* InSbGeSe4 (R3m): r²SCAN+rVV10 computed smallest direct gap 0.791 eV
* MgCu2SiTe4 (I-42m): HSE06 computed smallest direct gap 1.612 eV
* CsHO (Cmc2_1): GW (G0W0@HSE06) computed smallest direct gap 6.585 eV
* In2GaF5 (I4mm), +2% uniaxial strain along [110]: TASK computed smallest direct gap 4.534 eV
* BeCN2 (I-42d), at 6 GPa: HSE06 computed smallest direct gap 5.753 eV
* LiAlF4 (lithium tetrafluoroaluminate) (Cmmm): HSE06 computed smallest direct gap 10.15 eV
* Mg3ZnO4 (R-3m), uniaxial strain ∥ [1-100]: +1.6%: sX-LDA computed smallest direct gap 5.088 eV
* chalcopyrite copper indium telluride, applied [110]–[001] shear of +3.6%: r2SCAN computed smallest direct gap 0.353 eV [experiment: unstrained CuInTe2 (chalcopyrite, I-42d): band gap = 0.95 eV (298 K)]
* Na3LiSe2 (P-4m2): WC computed smallest direct gap 2.182 eV
* NaLi2BiI6 (R3): r²SCAN+D3(BJ) computed smallest direct gap 3.076 eV
* ZnAl2Te4 (zinc aluminum telluride) (P-42m): HLE16 computed smallest direct gap 2.059 eV
* FrKTiCl6 (F-43m): HSE06 computed smallest direct gap 3.658 eV, Hill-averaged shear modulus GH 2.02 GPa, VRH Young's modulus 5.69 GPa, c11 15.58 GPa, c12 7.51 GPa, c44 1.22 GPa
* Cd2Zn3S2Se3 (Imm2): LDA computed smallest direct gap 0.749 eV
* MgCd4Se2Te3 (R3m), pressure: 6 GPa: GW (G0W0@r²SCAN) computed smallest direct gap 1.536 eV
* Sb2Se2Te (R-3m), -3% uniaxial strain along [0001], other dimensions held: HSE06+D3(BJ) computed smallest direct gap 0.395 eV
* CdB2SiO6 (R-3): HSE06 computed smallest direct gap 6.442 eV
* Sr2CaTe3 (P-3m1): SCAN computed smallest direct gap 2.909 eV
* Mg2PbSiSb4 (I-4): HSE12 computed smallest direct gap 1.103 eV
* monoclinic zinc tungstate: TASK computed smallest direct gap 3.784 eV
* YScO4 (Cm), pressure: 3 GPa: M06-SX computed smallest direct gap 6.151 eV
* SeO2 (P42/mbc): evGW0@PBEsol computed smallest direct gap 5.901 eV
* Rb2BaThTe4 (P2/m): HSE06 computed smallest direct gap 2.021 eV
* Zn2STe (R3m), +3% biaxial strain parallel to (10-10), zero out-of-plane strain: r²SCAN-L computed smallest direct gap 0.410 eV
* CaBi2ZrO6 (R3), pressure: 3 GPa: r²SCAN0 computed smallest direct gap 5.395 eV